First-principles data

Calculations on an aluminum substitutional on lanthanum neighboring an oxygen vacancy in hexagonal La2O3 (P-3m1) (charge 0, at a 4-fold site of O, C1 but nearly Cs symmetry) with RPBE at r2SCAN's lattice yield a ⟨d(Al–O)⟩ over 3 O neighbors of the defect Al of 1.877 Å.